DFT results

phonons alone in r2SCAN, at 300 K run on calcium scandium oxide (Ca2ScO3) [No. 71] finished: mean free path of electrons at 300 K in r2SCAN, with any correction for spin-orbit coupling = 6.9 nm, phonon-limited resistivity at 300 K in r2SCAN, with any correction for spin-orbit coupling = 23.78 μΩ cm
the Boltzmann equation for a metal (on r2SCAN's electron-phonon coupling, with PBEsol's spin-orbit correction) run on platinum telluride (PtTe) [No. 166] finished: mean free path of electrons at 300 K in r2SCAN, with any correction for spin-orbit coupling = 8.8 nm, phonon-limited resistivity at 300 K in r2SCAN, with any correction for spin-orbit coupling = 15.39 μΩ cm, resistivity at 300 K of a square wire 8 nm wide in r2SCAN, with any correction for spin-orbit coupling = 24.9 μΩ cm, Drude lifetime of the electrons at 300 K in r2SCAN, with any correction for spin-orbit coupling = 10.8 fs, ratio of the highest to the lowest resistivity by direction = 2.41, phonon-limited resistivity at 300 K along the best direction = 12.39 μΩ cm
the Boltzmann equation for a metal (on r2SCAN's electron-phonon coupling, with PBEsol's spin-orbit correction) run on hafnium indium nitride (Hf2InN) [No. 194] finished: mean free path of electrons at 300 K in r2SCAN, with any correction for spin-orbit coupling = 7.2 nm, phonon-limited resistivity at 300 K in r2SCAN, with any correction for spin-orbit coupling = 27.18 μΩ cm, resistivity at 300 K of a square wire 8 nm wide in r2SCAN, with any correction for spin-orbit coupling = 46.9 μΩ cm, Drude lifetime of the electrons at 300 K in r2SCAN, with any correction for spin-orbit coupling = 12.2 fs, ratio of the highest to the lowest resistivity by direction in r2SCAN, with any correction for spin-orbit coupling = 1.37, phonon-limited resistivity at 300 K along the best direction in r2SCAN, with any correction for spin-orbit coupling = 24.74 μΩ cm
the Boltzmann equation for a metal (on r2SCAN's electron-phonon coupling, with PBEsol's spin-orbit correction) run on δ-AuSn [No. 194] finished: mean free path of electrons at 300 K in r2SCAN, with any correction for spin-orbit coupling = 9.2 nm, phonon-limited resistivity at 300 K in r2SCAN, with any correction for spin-orbit coupling = 13.04 μΩ cm, resistivity at 300 K of a square wire 8 nm wide in r2SCAN, with any correction for spin-orbit coupling = 25.9 μΩ cm, Drude lifetime of the electrons at 300 K in r2SCAN, with any correction for spin-orbit coupling = 7.4 fs, ratio of the highest to the lowest resistivity by direction = 1.39, phonon-limited resistivity at 300 K along the best direction = 11.82 μΩ cm
phonons alone in r2SCAN, at 300 K run on ScGa2 [Imma] finished: mean free path of electrons at 300 K in r2SCAN, with any correction for spin-orbit coupling = 5.6 nm, phonon-limited resistivity at 300 K in r2SCAN, with any correction for spin-orbit coupling = 26.27 μΩ cm
the Boltzmann equation for a metal (on r2SCAN's electron-phonon coupling, with PBEsol's spin-orbit correction) run on Li-Hg compound LiHg2 [No. 139] finished: mean free path of electrons at 300 K in r2SCAN, with any correction for spin-orbit coupling = 8.3 nm, phonon-limited resistivity at 300 K in r2SCAN, with any correction for spin-orbit coupling = 18.40 μΩ cm, resistivity at 300 K of a square wire 8 nm wide in r2SCAN, with any correction for spin-orbit coupling = 28.7 μΩ cm, Drude lifetime of the electrons at 300 K in r2SCAN, with any correction for spin-orbit coupling = 7.2 fs, ratio of the highest to the lowest resistivity by direction in r2SCAN, with any correction for spin-orbit coupling = 1.85, phonon-limited resistivity at 300 K along the best direction in r2SCAN, with any correction for spin-orbit coupling = 15.59 μΩ cm
the Boltzmann equation for a metal (on r2SCAN's electron-phonon coupling, with PBEsol's spin-orbit correction) run on As2 Te1 Y3 [No. 139] finished: mean free path of electrons at 300 K in r2SCAN, with any correction for spin-orbit coupling = 12.0 nm, phonon-limited resistivity at 300 K in r2SCAN, with any correction for spin-orbit coupling = 19.95 μΩ cm, resistivity at 300 K of a square wire 8 nm wide in r2SCAN, with any correction for spin-orbit coupling = 41.2 μΩ cm, Drude lifetime of the electrons at 300 K in r2SCAN, with any correction for spin-orbit coupling = 14.5 fs, ratio of the highest to the lowest resistivity by direction in r2SCAN, with any correction for spin-orbit coupling = 1.10, phonon-limited resistivity at 300 K along the best direction in r2SCAN, with any correction for spin-orbit coupling = 19.37 μΩ cm
the Boltzmann equation for a metal (on r2SCAN's electron-phonon coupling, with PBEsol's spin-orbit correction) run on Hf3SiC [Cmcm] finished: mean free path of electrons at 300 K in r2SCAN, with any correction for spin-orbit coupling = 5.2 nm, phonon-limited resistivity at 300 K in r2SCAN, with any correction for spin-orbit coupling = 29.83 μΩ cm, resistivity at 300 K of a square wire 8 nm wide in r2SCAN, with any correction for spin-orbit coupling = 24.6 μΩ cm, Drude lifetime of the electrons at 300 K in r2SCAN, with any correction for spin-orbit coupling = 10.2 fs, ratio of the highest to the lowest resistivity by direction = 2.68, phonon-limited resistivity at 300 K along the best direction = 17.44 μΩ cm
phonons alone in r2SCAN, at 300 K run on Y-Zr-Pd compound Y3ZrPd12 [No. 123] finished: mean free path of electrons at 300 K in r2SCAN, with any correction for spin-orbit coupling = 27.3 nm, phonon-limited resistivity at 300 K in r2SCAN, with any correction for spin-orbit coupling = 8.52 μΩ cm
phonons alone in r2SCAN, at 300 K run on Ti-Cu compound Ti2Cu [No. 139] finished: mean free path of electrons at 300 K in r2SCAN, with any correction for spin-orbit coupling = 7.2 nm, phonon-limited resistivity at 300 K in r2SCAN, with any correction for spin-orbit coupling = 26.83 μΩ cm
the Boltzmann equation for a metal (on r2SCAN's electron-phonon coupling, with PBEsol's spin-orbit correction) run on scandium bismuth telluride (Sc5Bi4Te) [No. 87] finished: mean free path of electrons at 300 K in r2SCAN, with any correction for spin-orbit coupling = 11.1 nm, phonon-limited resistivity at 300 K = 27.42 μΩ cm, resistivity at 300 K of a square wire 8 nm wide in r2SCAN, with any correction for spin-orbit coupling = 47.9 μΩ cm, Drude lifetime of the electrons at 300 K in r2SCAN, with any correction for spin-orbit coupling = 20.6 fs, ratio of the highest to the lowest resistivity by direction in r2SCAN, with any correction for spin-orbit coupling = 1.04, phonon-limited resistivity at 300 K along the best direction in r2SCAN, with any correction for spin-orbit coupling = 27.10 μΩ cm
phonons alone in r2SCAN, at 300 K run on scandium molybdenum silicide (ScMoSi) [No. 62] finished: mean free path of electrons at 300 K in r2SCAN, with any correction for spin-orbit coupling = 7.0 nm, phonon-limited resistivity at 300 K in r2SCAN, with any correction for spin-orbit coupling = 30.96 μΩ cm